Computed values

We ran rev-vdW-DF2 on 4-layer GaS with AbbA BccB CbbC AccA stacking (stacking order: bottom → top, anions: uppercase) (remark: not checked against measurements) and found that its mean electrostatic potential at layer 2's atoms minus layer 1's (from the bottom) is -7.7 mV, its mean electrostatic potential at layer 3's atoms minus layer 2's (from the bottom) is 0.0 mV and its mean electrostatic potential at layer 4's atoms minus layer 3's (from the bottom) is 7.8 mV.